Calculated properties

Within transition-state theory on r2SCAN+rVV10 (no better than guessing on published processes), the initial uptake of Mo(CO)6 with no inhibitor on Si0.5Ge0.5(100)-(2×1), with one H on each dimer atom versus amorphous SiO2 with 4.1 OH per nm² (precursor gas at 10 Pa) (remark: this method missed its lab check on sticking probabilities; first steps on ideal surfaces, not a film's selectivity; one patch of a glass that a learned potential made; the slab has a lower form; this approach missed its lab check on selectivity) is found to have a log10 of the uptake rate on H-terminated SiGe over that on SiO2 (150 °C) of -5.5, a log10 of the uptake rate on H-terminated SiGe over that on SiO2 (250 °C) of -4.2 and a log10 of the uptake rate on H-terminated SiGe over that on SiO2 (350 °C) of -3.3.